DFT results

IrSi [No. 62], I interstitial, another low site, I takes a site of Si and pushes that atom out, I next to 6 Ir and 2 Si, host Si displaced off the lattice sites, 0.12 Å from the nearest ideal Si site by r²SCAN → minimum I-Ir distance 2.58 Å, minimum I-Si distance 2.92 Å